| formula | symmetry | system | method | remark | result |
|---|---|---|---|---|---|
| MgO | Fm-3m | - | rev-vdW-DF2 | - | hole effective mass (harmonic mean over directions) 0.854 m0 |
| zincblende aluminum phosphide | F-43m | +3% biaxial strain in the (001) plane, other dimensions held | PBEsol | - | hole effective mass (harmonic mean over directions) 0.320 m0; strain-induced change in total energy 20.96 meV per atom; average of the two in-plane principal stresses (tension taken as positive) 5.156 GPa |
| InAlP2 | P-4m2 | on the lattice of GaAlP2 | vdW-DF-C09 | - | hole effective mass (harmonic mean over directions) 0.280 m0 |
| stishovite (silica) | P4_2/mnm | -3.6% uniaxial strain along [110], other dimensions held | GLLB-SC | - | hole effective mass (harmonic mean over directions) 1.467 m0 |
| alpha-boron suboxide | - | -3% biaxial strain in the (0001) plane | PBEsol | doubtful | hole effective mass (harmonic mean over directions) 0.558 m0 |
| KZnP | P-6m2 | on the lattice of KZnAs | AM05 | - | hole effective mass (harmonic mean over directions) 0.207 m0 |
| BaFCl | P4/nmm | on the lattice of SrFCl | PBE+D3 | - | hole effective mass (harmonic mean over directions) 1.156 m0 |
| Al3PAs2 | P3m1 | +1% biaxial strain in the (10-10) plane | WC | - | hole effective mass (harmonic mean over directions) 0.278 m0 |